DFT results

- FeCoAl2 (I4/mmm), (101) surface: r2SCAN meta-GGA specific surface energy 2.34 J m-2
- (110)-oriented BiLa2 surface (I4/mmm, No. 139): r2SCAN+rVV10 specific surface energy 0.93 J m-2
- (101)-oriented In4IrSr surface (Pmma, No. 51): r2SCAN meta-GGA specific surface energy 0.89 J m-2
- (110)-oriented Ba2InO6Ta surface (Fm-3m, No. 225): r2SCAN meta-GGA specific surface energy 1.44 J m-2